Calculated properties

Calculations on C2H5 adsorbed on Rh(111) precovered with 2.5 Me-amd per nm² (1.57 nm² cell, Me-amd: N,N'-dimethylacetamidinate) with rev-vdW-DF2 (remark: this method missed its lab check on clean surfaces) yield a formation energy relative to CH4(g) and H2(g) of 0.99 eV.

With r2SCAN+rVV10//rev-vdW-DF2, we obtain for CH3CCHC(CH3)O adsorbed on Al/Cu-terminated θ-CuAl2(101) (remark: the same calculation in rev-vdW-DF2 missed its lab check; the surface itself rearranges) a formation energy relative to CH4(g), H2O(g) and H2(g) of 4.64 eV.

With r2SCAN+rVV10//rev-vdW-DF2, we obtain for HCO adsorbed on Ir(211) already carrying 12.8 F adatoms per square nanometre (1.09 nm² cell) (remark: the same calculation in rev-vdW-DF2 missed its lab check on clean surfaces; the layer rearranges into a higher form than its reference, and a lower one may exist) a formation energy relative to CH4(g), H2O(g) and H2(g) of 1.64 eV and a ΔE_ads relative to the clean surface (positive = weaker adsorption) of 0.93 eV.

With RPBE//rev-vdW-DF2, we obtain for Zr(CH3NCH2)(N(CH3)2)3 adsorbed on Al-terminated D023-ZrAl3(110) (remark: the same calculation in rev-vdW-DF2 missed its lab check) a ΔE_form (ref. Zr(s), CH4(g), NH3(g), H2(g)) of 7.48 eV.